{"compound": "orthorhombic KAg3Cl2F4", "space_group": "Cmmm", "method": "PBEsol", "remark": "doubtful: the cell and its end members may not have kept one structure", "energy of mixing from KAg3Cl6 and KAg3F6 in the Cmmm structure [meV/atom]": 70.25}